According to G0W0@ωB97X-D3(BJ)//ωB97X-D3(BJ), gaseous GeH2(NMe2) (name: (dimethylamido)dihydridogermanium) (remark: not checked against measurements) has a binding energy of occupied level 1 (counted from the highest, with levels of like energy grouped) of 7.4 eV, a binding energy of occupied level 2 (counted from the highest, with levels of like energy grouped) of 8.8 eV, a binding energy of occupied level 3 (counted from the highest, with levels of like energy grouped) of 9.9 eV, a binding energy of occupied level 4 (counted from the highest, with levels of like energy grouped) of 11.7 eV, a binding energy of occupied level 5 (counted from the highest, with levels of like energy grouped) of 12.1 eV and a binding energy of occupied level 6 (counted from the highest, with levels of like energy grouped) of 12.1 eV.

According to DD-RSH-CAM, the Ca(Y) defect in β-YF3 (remark: a lower state may be missing; a charge may not be stable; this method missed its lab check on levels) has a zero phonon line (electron capture at charge 0) of 10.29 eV, a relaxation energy (electron capture at charge 0) of 2.16 eV, a mean phonon energy (electron capture at charge 0) of 40 meV, a lower bound on the Huang Rhys factor (electron capture at charge 0) of 53.6, a classical barrier to nonradiative capture (electron capture at charge 0) of 7.65 eV and an emission peak if radiative (electron capture at charge 0) of 8.13 eV.

According to rev-vdW-DF2, the reaction MoH2Cp2* → MoHCp2* + H* on Mo(110) (remark: this method puts whole depositions too far uphill; an adsorbate's ring lies on the surface, and has nearly left its metal) has a reaction energy (each species adsorbed separately) of -0.20 eV.

According to r²SCAN+rVV10, gallium-doped wurtzite ZnO (4.17% of the cation sites) with 2.08% compensating cation vacancies (stress-free, one quasi-random Zn45Ga2O48 cell) has a mean internal parameter u of 0.3815.

At the ωB97M-V//r²SCAN+rVV10 level, the etch step (*O)SiF3 + HF(g) + NH3(g) → *OH + NH3(g) + SiF4(g) (HF breaking the last Si-O back bond, with NH3 as the proton's relay; once the site has reacted with 2 HF) on hydroxylated low-cristobalite SiO2(101) with 4.9 non-geminal silanols per nm² (1.63 nm² cell) (remark: not checked against measurements; a proton is already shared or passed in the adsorbed state) shows a co-adsorption energy of both molecules before reaction (negative if bound) of -1.70 eV.

At the r²SCAN molecular dynamics level, the recoil ejection of O from the surface of fluorinated bixbyite In2O3(111), with 10.1 F per nm² (kick along the outward normal to the O atom, which has 3 O-In bonds to the surface and lies 1.27 Å below the highest atom, 1.78 nm² cell at 0 K, one trajectory after a recoil of 7.199 eV) shows a force pulling the O back (at 5.89 fs) of 3.33 eV/Å, a force pulling the O back (at 12.62 fs) of 4.88 eV/Å, a force pulling the O back (at 19.97 fs) of 3.49 eV/Å, a force pulling the O back (at 32.21 fs) of 1.31 eV/Å, a force pulling the O back (at 47.99 fs) of 0.72 eV/Å and a force pulling the O back (at 68.99 fs) of 0.34 eV/Å.

According to r²SCAN, a freestanding 1.16-nm-thick (110)-oriented thin film of Al2 Sc1 in Fd-3m (9 atomic layers, both faces Al-terminated, 300 K, current along [1-10], by projection on atomic spheres) has a share of the ballistic conductance (layer 1 from the top, Al) of 4.2 %, a share of the ballistic conductance (layer 2 from the top, Al/Sc) of 22.1 %, a share of the ballistic conductance (layer 3 from the top, Al) of 1.8 %, a share of the ballistic conductance (layer 4 from the top, Al/Sc) of 21.4 % and a share of the ballistic conductance (layer 5 from the top, Al) of 0.9 %.

At the r²SCAN ΔSCF on r²SCAN+rVV10 geometries level, a Hf atom (in C4H12HfN2; bonded to 2 N, and to 3 O of the surface) of the adsorbed product of the step Hf(NMe2)3* → Hf(NMe2)2* + NMe2* (earlier: Hf(NMe2)4 dissociates at its bond to NMe2) on pristine monoclinic ZrO2(-111) (coverage 0.75 per nm²) (remark: its lab check passed, but had no case like this; its calibration, in a metal, may not carry over; the product may have lower forms; less sure for a transition metal in a compound) shows a core-level Hf 4f7/2 binding energy (from the vacuum level of the adsorbate-free surface, calibrated to one measured line) of 21.75 eV.

At the r²SCAN ΔSCF level, the Zr(Sc)-Mg(Sc) complex in cubic Sc2O3 in Ia-3 (charge 0, on the Sc site with 6 O at 2.12 Å and the Sc site with 6 O at 2.08 to 2.16 Å, atom: Mg with 6 O at 2.09 to 2.17 Å, part of the defect) (remark: such values missed their lab check, which had only other elements; the frozen core may make Mg's shifts 10 to 20% too large) shows a core-level Mg 2p binding-energy shift (relative to Mg on Sc's site at charge -1) of 0.32 eV, an initial-state part of the Mg 2p shift (relative to Mg on Sc's site at charge -1) of 0.31 eV and a final-state (screening) part of the Mg 2p shift (relative to Mg on Sc's site at charge -1) of 0.01 eV.

According to LAK on r²SCAN geometries, an O atom (bonded to 1 Ga and 3 Zn at 1.89 to 2.13 Å) in amorphous mixed oxide of indium, gallium and zinc in the atomic proportions 1:3:2 (defect-free, quenched sample 6) (remark: such values missed their lab check; a learned potential made the glass; the sign means little, as η is near 1) has a quadrupole coupling C_Q of ¹⁷O of -2.54 MHz.

According to HSE06 ΔSCF on r²SCAN+rVV10 geometries, a surface Al atom (bonded to 4 O and F, and to O of the adsorbate; 1.7 Å below the adsorbate-free surface's top heavy atom) beside intact adsorbed hexafluoroacetylacetone (enol) on amorphous Al2O3 surface with F at an areal density of 7.2 atoms/nm² (coverage 0.90 per nm²) (remark: its lab check passed, but had no case like this; one small patch, and a learned potential made the glass; the surface is metastable, as it has a lower form; its calibration, in a metal, may not carry over) has a core-level Al 2p3/2 binding energy (from the vacuum level of the adsorbate-free surface, calibrated to one measured line) of 81.92 eV.

According to PBEsol on HSE06 geometries, vanadium substituting for Ti in anatase TiO2 (charge 0, spin 1/2, about Cs symmetry, nucleus: O with 2 Ti at 1.91 to 1.96 Å and 1 V at 2.00 Å, 2.0 Å from the atom with the most spin) has an isotropic ¹⁷O hyperfine coupling a of 3.36 MHz, an axial ¹⁷O hyperfine coupling b (A∥ = a + 2b) of -0.59 MHz, a quadrupole coupling eQVzz/h of ¹⁷O of -1.71 MHz and a net spin on the atom (in its Voronoi cell) of 0.001 electrons.

According to DLPNO-CCSD(T)/CBS//B3LYP-D4 plus ωB97M-V/SMD solvation, the aqueous reaction Si(CH3)3(OSi(OH)3) + HF → Si(OH)(CH3)3 + SiF(OH)3 (undissociated molecules at 1 mol/L in pure water, no explicit solvent) (remark: checked against only a few measurements; the continuum hydrates HF too weakly) has a Gibbs energy of reaction at 25 °C of -28.3 kJ/mol.

At the PBEsol (partly with r²SCAN force constants) + T-matrix level, the Cl(P) defect in zinc blende BP in F-43m (charge +2) (remark: not checked against measurements; from a small supercell, whose images affect the defect strongly) shows a lowest resonant phonon-scattering frequency (sharp or broad, from the scattering phase shifts) of 4.5 THz.

According to HSE06 on r²SCAN geometries, an O atom (of a hydroxyl; neighbours Ga at 1.86 Å (which has 5 O), In at 2.16 Å (5 O); H at 1.026 Å; 1.03 Å from the defect) at interstitial H (charge +1; as a hydroxyl; nearest metals In at 2.3 Å, Ga at 2.4 Å, Ga at 2.7 Å, In at 3.0 Å and In at 3.2 Å) in non-crystalline In-Ga oxide of metal composition In:Ga = 2:1 (remark: such values missed their lab check; a learned potential made the glass; the sign means little, as η is near 1) has a quadrupole coupling C_Q of ¹⁷O of -3.88 MHz and a field-gradient asymmetry η of 0.94.

At the r²SCAN+rVV10 level, a free-standing fluorite (Fm-3m) CeO2(111) slab with 6 cation layers (1×2 cell, bare) (remark: not checked against measurements; the k-mesh can miss a band edge) shows an electron affinity (from the bulk band edge, mean of both faces) of 4.50 eV.

At the r²SCAN+rVV10 level, a C atom (in C2H4O2; bonded to 3 H and C) of reacted acetic acid (inserted into a surface Si-Si bond) on unpassivated Si(111) surface in the 2×2 adatom–rest-atom structure (coverage 0.65 per nm²) (remark: the real surface's full reconstruction is left out; other products may be lower) shows a bond length C-H of 1.09 Å, a bond length C-C of 1.51 Å and a height above the adsorbate-free surface's top heavy atom of 1.6 Å.

At the r²SCAN level, In impurity at the Σ5 (310)[001] symmetric tilt grain boundary in face-centered cubic Rh (most stable site, one solute atom per 0.91 nm²) shows a shortest In-Rh distance from the solute of 2.72 Å, a Bader charge of the In solute of 0.82 e and a Voronoi volume of the In solute of 17.1 Å³.

At the r²SCAN+rVV10 on rescaled rev-vdW-DF2 geometries level, Ga on one N site 4.8 Å below the N-terminated ε-TaN(10-11) surface (remark: the same calculation in rev-vdW-DF2 missed its lab check on pure metals) shows a substitution energy (Ga taken from gaseous GaH3 minus 3/2 H2, N returned to gaseous NH3 minus 3/2 H2) of 5.82 eV.

At the r²SCAN level, Co in solid solution in Ni2 Si1 in Pnma (rich limits set by the pure elements or spontaneous vacancies, ignoring other compounds) (remark: this method missed its lab check) shows an equilibrium activation energy of diffusion by Ni vacancies, from its most stable site (Ni-rich) of 2.54 eV and an equilibrium activation energy of diffusion by Ni vacancies, from its most stable site (Si-rich) of 1.63 eV.

According to PBE0-D3(BJ) on r²SCAN+rVV10 geometries, the reaction Sn-O + HCl → Sn-Cl + H-O of one molecule with one Sn-O bond in amorphous SnO2 (at one 2.05 Å bond picked as typical, with the attacked Sn bonded to 6 O, and the leaving O to 3 Sn at angles of 102° and 130° to the bond) (remark: a learned potential made the glass) has a computed gap of the cell at Γ (before the molecule comes) of 3.08 eV.

At the rev-vdW-DF2 level, a single Sb adatom on clean MgO(100) (remark: not checked against measurements) shows an adsorption energy from the free atom (negative if bound) of -0.689 eV.

At the r²SCAN+rVV10 level, the band of the Hf-N stretch of N bonded to two C, Hf and Ir (mixed with the skeletal bend at N bonded to two C, Hf and Ir; one mode per cell) at the reacting site after the step Hf(NMe2)4 → Hf(NMe2)3* + NMe2* on clean (111) surface of iridium (1.0 nm² cell) (remark: not checked against measurements; the product may have lower forms) shows an infrared intensity (per cell, field normal to the surface) of 1.0 km/mol.

At the r²SCAN level, an O atom (bonded to 3 Ga; 2.82 Å from the defect) at an O vacancy holding one H (charge -1; as H on metal; the missing O was bonded to 3 Ga; nearest metals Ga at 1.6 Å, In at 2.2 Å, Ga at 2.3 Å, Ga at 2.9 Å and Ga at 3.4 Å) in non-crystalline In-Ga oxide of metal composition In:Ga = 1:2 (remark: not checked against measurements; a learned potential made the glass; metals trap two of the electrons, and in HSE06 such forms are almost never as stable as charge +1; without the cell's charged background, about 0.2 eV higher per unit of positive charge; with the core hole its sign may differ) shows an initial-state O 1s binding-energy shift (relative to its element's mean in the defect-free film) of 0.29 eV and an initial-state O 1s binding-energy shift (relative to the same atom without the defect) of 0.11 eV.